DFT results

At the r2SCAN+rVV10 level, C19H15BrN2O (space group P-1) shows a mean Bader basin volume (C) of 10.6 Å³, a mean Bader basin volume (H) of 5.9 Å³, a mean Bader basin volume (O) of 16.6 Å³, a mean Bader basin volume (N) of 15.5 Å³ and a mean Bader basin volume (Br) of 36.1 Å³.
At the r²SCAN level, AgTa$_3$S$_6$ (space group P6$_3$/mcm, no. 193) shows a states at the Fermi level of 0.46 per eV per atom.
According to r²SCAN, BaPd$_{12}$Ge$_6$ (space group R$\bar{3}$m, no. 166) has a mean Bader charge (Ba) of 1.41 e, a mean Bader charge (Pd) of -0.31 e and a mean Bader charge (Ge) of 0.39 e.
According to r2SCAN+rVV10, BaScTe$_2$F (space group P4/mmm, no. 123) has a bulk over shear modulus of 1.63, a longitudinal sound speed of 4.33 km/s, a transverse sound speed of 2.52 km/s, a mean sound speed of 2.79 km/s, a Debye temperature of 274 K and a minimum lattice thermal conductivity of 0.57 W/(m K).